ordered Hf0.5Zr0.5O2 [Pc], N–Ti defect pair (N_O–Ti_Hf), polar orthorhombic phase, Hf and Zr in alternate (001) planes, charge -1, on the O site with 2 Hf at 2.12 to 2.24 Å and 2 Zr at 2.15 to 2.26 Å, atom: Ti with 1 N at 1.90 Å and 6 O at 1.95 to 2.36 Å, part of the defect | HSE06 ΔSCF on r2SCAN geometries (remark: such values missed their lab check, which had only other elements) | Ti 2p core-level shift with respect to Ti_Hf in the 0 charge state -0.97 eV
(001)-oriented monoclinic HfO2 between (001)-oriented Ti3AlC electrodes, Ti atom (bonded to 1 C at 2.13 Å, 4 Al at 2.68 to 3.00 Å and 1 Hf at 3.19 Å; 2.9 Å from the defect's centre; in the electrode's outer plane) at F on O's site (2.7 Å into the monoclinic HfO2(001) from the electrode's outer plane) in a stack | LAK ΔSCF on r2SCAN geometries (remark: atoms' shifts narrowly missed their lab check; one small model of the interface; atoms move off their sites; the stack's own moments are left out) | Ti 2p core-level shift (CLS) referenced to the same atom in the defect-free cell -0.29 eV
monoclinic HfO2 [P21/c], In on Hf's site next to Ti on Hf's site, charge -1, atom: Ti with 7 O at 1.83 to 2.40 Å, part of the defect | PBEsol ΔSCF on r2SCAN geometries (remark: such values missed their lab check, which had only other elements) | Ti 2p core-level shift with respect to Ti_Hf in the 0 charge state -0.30 eV
tetragonal SrTiO3 [I4/mcm], Ag substitutional on Ti, charge -3, atom: Ti with 6 O at 1.78 to 2.05 Å, 3.9 Å from the defect | PBEsol ΔSCF on r2SCAN geometries (remark: such values missed their lab check, which had only other elements; less sure, as charge may have moved towards the hole) | Ti 2p core-level shift (CLS) referenced to the ideal bulk crystal -0.65 eV
metal-insulator-metal stack (amorphous ZrO2, TiN(001) electrodes, O excess of 5.2 atoms/nm²), Ti atom (bonded to 5 N at 2.03 to 2.16 Å and 1 O at 2.19 Å; bonded to the added O; 2.1 Å into the electrode from the electrode's outer plane) at O on N's site (4.3 Å into the electrode from the electrode's outer plane) in a stack | r2SCAN ΔSCF (remark: atoms' shifts narrowly missed their lab check; one small model of the interface) | Ti 2p core-level shift (CLS) referenced to the same atom in the defect-free cell 0.12 eV